Computed values

Calculations on the (012) surface plane of K3Na3LiAl3Ge2O12 (P1, triclinic) with r2SCAN (remark: may be polar) yield a surface energy of 0.9 J/m2.

With r²SCAN+rVV10, we obtain for the (116) surface of Mg4Zn2As2Te3 (I-4m2) a surface energy of 0.6 J/m2.

Calculations on the (0001) surface of hexagonal MnPtGa (P63/mmc) with r2SCAN yield a surface energy of 1.2 J/m2.

With r2SCAN, we obtain for the (100) surface plane of NaReO3 (P21/m, monoclinic) a surface energy of 0.5 J/m2.

With r²SCAN+rVV10, we obtain for the (110) surface of Ga7AlAs8 (F-43m) a surface energy of 0.9 J/m2.

Calculations on the (100) surface plane of RaCaTi2O6 (Pm-3m, cubic) with r²SCAN+rVV10 yield a surface energy of 1.2 J/m2.

With r2SCAN, we obtain for the (001) surface plane of Ba4Tb8Rh12Ir11 (P2/m, monoclinic) (alternate slab termination) a surface energy of 0.5 J/m2.

Calculations on the (211) surface plane of Ag2HgSnS4 (I-4, tetragonal) with r²SCAN+rVV10 (remark: perhaps lowered by a distortion) yield a surface energy of 0.5 J/m2.

Calculations on the (110) surface of BaW4N5 (P4/mmm) with r²SCAN+rVV10 yield a surface energy of 1.6 J/m2.

With r2SCAN, we obtain for the (121) surface of Al2HfO5 (Pbam) a surface energy of 1.5 J/m2.

Calculations on the (210) surface plane of Li2MgNi (F-43m, cubic) (spin-restricted) with r2SCAN yield a surface energy of 0.8 J/m2.

Calculations on the (103) surface plane of CaFe2Si2 (I4/mmm, tetragonal) with r2SCAN yield a surface energy of 1.3 J/m2.

Calculations on the (211) surface plane of TiFeCo2 (P4/mmm, tetragonal) with r2SCAN yield a surface energy of 2.6 J/m2.

With r2SCAN, we obtain for the (221) surface plane of CsCl-type TiCo a surface energy of 2.6 J/m2.

Calculations on the (001) surface plane of Ca4LaAsSe4 (I4/m, tetragonal) with r²SCAN+rVV10 yield a surface energy of 0.6 J/m2.

With r²SCAN+rVV10, we obtain for the (0001) surface plane of CsBiO2 (R-3, rhombohedral) (remark: perhaps lowered by a distortion) a surface energy of 0.3 J/m2.